[G0W0@r²SCAN (with r²SCAN's spin-orbit coupling added)] IrKSe2 in P-3m1, no. 164: calculated lowest direct G₀W₀ quasiparticle gap including SOC = 1.89 eV, calculated energy difference between the lowest direct and fundamental quasiparticle gaps (G₀W₀ including spin–orbit coupling) = 0.08 eV